Crystal; Symmetry; Functional; Formation energy [eV/atom]
Sr2SnN2; Cmce; DFT-r2SCAN; -0.71